DFT results

Compound; Space group; Theory; E_form [eV/atom]
PdNi4; C2/m; PET-OMat-S (machine-learned potential); 0.03